Formula, Space group, Case, Method, Remark, Result
hexagonal CoNa6Se4, "P63mc, #186", "neutral Se vacancy (7-fold site), 44-atom cell", AM05, "doubtful: the moment doesn't fit the electron count, so bands are partly filled on this k-mesh", net spin moment of the cell 10.11 μB; largest spin moment on one atom 2.194 μB
rhombohedral PtV3Hf2, "R-3m, #166", -, HSEsol, -, density of states within about 0.4 eV of the Fermi level 0.569 states/eV per atom
cubic GaFe4Sc, "F-43m, #216", "neutral Sc vacancy, 24-atom cell", HSE06, -, density of states within about 0.4 eV of the Fermi level 0.478 states/eV per atom; spin polarisation near the Fermi level -20.72 %; net spin moment of the cell 43.37 μB; largest spin moment on one atom 3.008 μB
orthorhombic Zn2RhHf, "Cmm2, #35", -, r²SCAN, -, density 10.86 g/cm³; mean distance to the nearest neighbour 2.658 Å; mean distance from Hf to its 14 nearest neighbours 2.965 Å
orthorhombic stannous telluride, "Pnma, #62", "2D sheet, 1 layer", vdW-DF2, -, formation energy -0.20 eV/atom
tetragonal CuHf3 (110) surface, "P4/mmm, #123", 8.8 Å film, rVV10, doubtful: it includes the strain energy of another functional's geometry, surface energy 1.96 J/m2
tetragonal Hf5Se4, "I4/m, #87", "I incorporated on the Se sublattice, 1 in 12", HSE06, -, substitution energy 1.91 eV
orthorhombic W4NbTiN6, "Pmm2, #25", -, HSE06, -, density of states within about 0.4 eV of the Fermi level 0.349 states/eV per atom